We ran PBEsol on brownmillerite barium indium oxide (-2% uniaxial strain parallel to [100]) (remark: doubtful) and found that its hole conductivity effective mass (directional harmonic mean) is 0.741 m₀.